HfZnF6 (Fm-3m), temperature: 300
functional: r2SCAN meta-GGA
lattice thermal conductivity along the c axis at 300 K (BTE, r2SCAN): 3.75 W/(m K)